r2SCAN gives Ba₄Cu₃Ag₃ in P2/m (1/1 superlattice) an average distance from Cu to its 3 nearest neighbors of 2.856 Å and an average distance from Ag to its 3 nearest neighbors of 2.966 Å.